Computed values

- Pu-Pd compound PuPd (No. 62): r2SCAN lightness in the CIE L*a*b* color space 78, CIELAB a* (+ red, − green) -1, b* coordinate in CIELAB colour space 5, metric chroma C*_ab 6
- CsSb4O6I (P6/mmm): HSE06 calculated E_gap 3.3 eV
- lanthanum gold aluminum silicide (LaAu2Al4Si) (No. 129): r2SCAN shortest Au–Si bond length 2.48 angstrom, shortest Au–Al bond length 2.57 angstrom, shortest La–Si bond length 3.29 angstrom
- Ti-Pd-Pt compound Ti2Pd2Pt5 (No. 12): r2SCAN σ_abs/V for a small spherical nanoparticle in water at λ = 400–700 nm 8.1 μm²/μm³, σ_abs/V for a small spherical nanoparticle in water at λ = 700–1350 nm 3.6 μm²/μm³